First-principles data

| Compound | Symmetry | System | Functional | Remark | Result | experimental value |
|---|---|---|---|---|---|---|
| CuAl2O4 | I41/amd | - | LDA+SOC | - | DOS near E$_F$ (about ±0.4 eV) 0.529 states/eV per atom; maximum local spin moment 0.616 μ_B; magnitude of the largest atomic orbital magnetic moment 0.136 μ_B | - |
| PdSe | R3m, rhombohedral | neutral Pd$_{Se}$ center, 30-atom cell | mBEEF | - | DOS near E$_F$ (about ±0.4 eV) 0.490 states/eV per atom | - |
| In$_8$TeS$_2$Se$_5$ | P3m1, trigonal | P$_{S}$ center (site 1 of 2), 1 in 6 | PET-OMat-S+D3(BJ) (machine-learned potential) | - | energy of substitution 1.62 eV | - |
| LaCuO$_3$ | Ama2, orthorhombic | (010) surface plane, 12.7 Å film | r²SCAN | - | surface energy per unit area 1.05 J/m2 | - |
| K$_2$CaBr$_4$ | C2/m, monoclinic | (100) surface plane, 12.2 Å film | HSE | - | calculated energy gap 5.38 eV | - |
| GeSe$_2$ | I$\bar{4}$2d, tetragonal | neutral Va$_{Ge}$ center, 30-atom cell | HSE | - | calculated widest gap in the density of states around E$_F$ 2.655 eV; calculated gap between the highest occupied and lowest unoccupied levels 2.655 eV | undoped GeSe2 (amorphous): optical gap 2.2 eV (optical absorption) |
| LaAuO$_3$ | P2$_1$/m, monoclinic | - | HSE | - | formation energy per atom -1.90 eV/atom | - |
| L21 FeCo$_2$Ga | - | Na$_{Fe}$ center, 1 in 8 | r²SCAN | - | total magnetic moment per cell 37.36 μ_B; maximum local spin moment 2.974 μ_B | - |
| Hf4ZnInC2 | P-6m2 | Cd substituting for In, 1 in 4 | rev-vdW-DF2 | doubtful: it includes the strain energy of another functional's geometry | energy of substitution 0.65 eV | - |
| Nb$_6$Mo$_5$Co | Immm, orthorhombic | (001) surface plane, 20.2 Å film | GGA-PBEsol | - | DOS near E$_F$ (about ±0.2 eV) 0.814 states/eV per atom | - |
| AuCu3-type YTl3 | Pm-3m | - | LDA | - | DOS near E$_F$ (about ±0.2 eV) 0.488 states/eV per atom; average band velocity magnitude at E$_F$ 6.782 10⁵ m/s | - |
| Ta$_3$MoN$_4$ | P2/m, monoclinic | (110) surface plane, 12.5 Å film | HISS | doubtful: it includes the strain energy of another functional's geometry | surface energy per unit area 2.58 J/m2 | - |
| La$_2$PdCuO$_6$ | - | thin film exposing the (11$\bar{2}$0) face, about 8 Å thick, with S for the outermost O | GGA-PBEsol | - | mean nearest-neighbor separation 2.078 Å; z$_{max}$ − z$_{min}$ of the atomic positions 9.017 Å; distance from a substituted site to the nearest host atom in the film 2.168 Å | - |
| CrWN$_2$ | R3m, rhombohedral | (11$\bar{2}$0) surface plane, 7.1 Å film | HSE | not the ground state | DOS near E$_F$ (about ±0.2 eV) 0.200 states/eV per atom; degree of spin polarisation around E$_F$ -30.54 %; maximum local spin moment 3.326 μ_B | - |
| Hf2ZrN2 | R3m | (11-20) surface, 9.6 Å film | HSE | - | DOS near E$_F$ (about ±0.2 eV) 0.398 states/eV per atom | - |
| LaYAgZn | P4mm, tetragonal | - | GAM | - | DOS near E$_F$ (about ±0.4 eV) 1.090 states/eV per atom | - |